With r2SCANh, we obtain for scandium(III) selenide (space group Fddd) a formation energy of -2.03 eV per atom. With DFT (r2SCAN), we obtain for CFLaN2 (space group Cmcm) a static dielectric constant of 14.5.